- calcium zirconium oxide Ca₂ZrO₄ (Pbam), P_{O} (5-fold site), 1/16 substitution: r²SCAN net spin magnetic moment per cell 1 μ_B, highest spin moment of any atom 0.507 μ_B
- Ba₃OS₂ (P3̄m1), Vac_{Ba}⁰ (next to 3 O and 3 S), 24-atom supercell: r2SCAN+rVV10 net spin magnetic moment per cell 2 μ_B, highest spin moment of any atom 0.185 μ_B
- Ge8S3Se5 (P1), neutral Ge vacancy (site 6 of 6), 32-atom cell: rVV10 (remark: doubtful) net spin magnetic moment per cell 0.154 μ_B, highest spin moment of any atom 0.024 μ_B
- calcium copper oxide CaCu₂O₂ (I4₁/amd), Co_{Cu}, 12.5% Co substitution: LDA+U net spin magnetic moment per cell 2 μ_B, highest spin moment of any atom 2.010 μ_B
- SrCa2CuF8 (P-1), neutral H interstitial, 36-atom cell: LDA+U net spin magnetic moment per cell 2 μ_B, highest spin moment of any atom 0.616 μ_B
- Sr₃Ga₃Ge₂TaO₁₄ (P321), Vac_{Ge}⁰, 46-atom supercell: r²SCAN net spin magnetic moment per cell 2 μ_B, highest spin moment of any atom 0.983 μ_B
- NaBaIrH6 (F-43m), Ti substituting for Ir, 1 in 4: GGA-PBEsol net spin magnetic moment per cell 0.999 μ_B, highest spin moment of any atom 0.740 μ_B
- calcium palladium titanium oxide CaPd₃Ti₄O₁₂ (Im3̄), titanium-site vanadium, 1/8 substitution: mBJ net spin magnetic moment per cell 1 μ_B, highest spin moment of any atom 1.094 μ_B
- intermetallic WGa₄ (Im3̄m), W_{Ga}⁰, 25-atom supercell: TM net spin magnetic moment per cell 2.973 μ_B, highest spin moment of any atom 1.617 μ_B
- Fe2AlGe (P4/mmm), neutral Al-on-Ge antisite, 32-atom cell: MS-B86bl (remark: doubtful) net spin magnetic moment per cell 2.711 μ_B
- silver lead tin chloride Ag₂PbSnCl₆ (R3), Vac_{Cl}⁰ (site 1 of 2), 30-atom supercell: TASK net spin magnetic moment per cell 1.004 μ_B, highest spin moment of any atom 0.134 μ_B
- ScAgCr2O8 (I-4m2), neutral O vacancy (3-fold site), 36-atom cell: GGA-PBEsol net spin magnetic moment per cell 2 μ_B, highest spin moment of any atom 0.816 μ_B
- stannite copper cobalt tin selenide, Hg_{Cu}, 1/8 substitution: r2SCAN+rVV10 (remark: doubtful) net spin magnetic moment per cell 0.000 μ_B, highest spin moment of any atom 2.255 μ_B
- RaB₂PbO₆ (R3̄), Vac_{B}⁰, 30-atom supercell: GGA-PBEsol net spin magnetic moment per cell 3 μ_B, highest spin moment of any atom 0.917 μ_B
- cesium sodium copper phosphide CsNaCuP (P2₁/m), Si_{P}, 1/8 substitution: r2SCAN+rVV10 net spin magnetic moment per cell 1 μ_B, highest spin moment of any atom 0.165 μ_B
- molybdenum vanadium telluride MoVTe₄ (P3̄m1), Sb_{V}, 1/6 substitution: r²SCAN (remark: doubtful: the moment doesn't fit the electron count, so bands are partly filled on this k-mesh) net spin magnetic moment per cell 5.75 μ_B, highest spin moment of any atom 1.688 μ_B